First-principles data

| crystal | case | theory | remark | result |
|---|---|---|---|---|
| amorphous phase of InGaZnO4 (270 K/ps quench) | Ga atom (bonded to 4 O; 3.20 Å from the defect) at interstitial H (charge -1; as H on metal; nearest metals Zn at 1.7 Å, In at 1.9 Å, Zn at 2.6 Å, Ga at 2.8 Å and Ga at 3.0 Å) | LAK on r2SCAN geometries | such values missed their lab check; a learned potential made the glass; usually not the lowest form at this charge | ⁷¹Ga quadrupole coupling C_Q (eQV_zz/h) 7.0 MHz |
| non-crystalline Ga2O3 | Ga atom (bonded to 5 O at 1.85 to 2.13 Å), pristine, quenched model 2 | r²SCAN | such values missed their lab check; a learned potential made the glass | ⁷¹Ga quadrupole coupling C_Q (eQV_zz/h) -17.5 MHz; quadrupolar asymmetry 0.52 |
| In-Ga-Zn oxide (amorphous, 2:1:1 metal atomic ratio) | Ga atom (bonded to 5 O; 3.65 Å from the defect) at interstitial H (charge +1; as a hydroxyl; nearest metals Ga at 2.5 Å, Zn at 2.6 Å, In at 2.7 Å, Zn at 2.8 Å and In at 3.0 Å) | r²SCAN | such values missed their lab check; a learned potential made the glass; includes a lasting rearrangement of the glass | ⁷¹Ga quadrupole coupling C_Q (eQV_zz/h) 20.7 MHz; quadrupolar asymmetry 0.45 |